Within transition-state theory on ωB97M(2)//PBE0-D3(BJ) with Lindemann falloff, the gas-phase reaction SiI3OC(CH3)(CHC(CH3)(O)) → CH3CCC(CH3)O + SiI3OH (remark: the same calculation in ωB97M-V missed its lab check on main-group rates) is found to have a log10 of the rate constant in s⁻¹ at 300 °C in 100 Pa of N₂ of -13.4.
the gas-phase reaction RhBr3 + NH3 → RhBr2(NH2) + HBr was studied in ωB97M(2)//PBE0-D3(BJ) (remark: not checked against measurements; a ground state's spin is unsure), where its ΔH_rxn at 298 K equals 38.3 kJ mol⁻¹.
Within r²SCAN, H interstitial in an amorphous In-Zn mixed oxide (In:Zn = 1:3 by moles of metal) (mean over O sites bonded to 2 In + 2 Zn) (remark: a learned potential made the glass; not checked against measurements) is found to have an energy relative to the average O site, charge +1 of 0.12 eV.
Within DD-PBE0 on HSE06 geometries, a Fe-on-Ti substitution (FeTi) in anatase TiO₂ in I4₁/amd (charge 0, spin 2, about D2d symmetry, nucleus: O with 2 Ti at 1.91 to 1.95 Å and 1 Fe at 1.96 Å, 1.96 Å from the atom with the most spin, mean of 4 alike) is found to have a ¹⁷O Fermi contact term of -13.7 MHz, a ¹⁷O dipolar hyperfine coupling T (A∥ = a_iso + 2T) of -1.38 MHz, a ¹⁷O NQCC of -2.78 MHz and a local spin population from Voronoi analysis of 0.082 electrons.